Simulation summary

Q: What does r²SCAN+U give for TiTaSbO6 in Cc?
A: The incompressibility is 121 GPa.